formula  system  functional  remark  E_surf (mean of both faces, relative to the crystal and free H2O at 0 K) [J/m²]  E_form from bulk monoclinic P21/c and free molecular H₂O at 0 K [meV per cation]  relative energy of the parent bulk polymorph, referenced to bulk monoclinic P21/c [meV per cation]  H₂O adsorption energy per pair of charges placed on the faces, relative to the clean slab (negative if exothermic) [eV]
Pca2_1 ZrO₂ (101) slab in vacuum (6 cation layers)  polarized along c, with OH⁻ and H⁺ bound to the positive and negative surfaces respectively, each at a coverage of 1 per 37 Å²  HSE06 on r²SCAN+rVV10 geometries  not checked against measurements  1.16  508.1  62.7  -2.469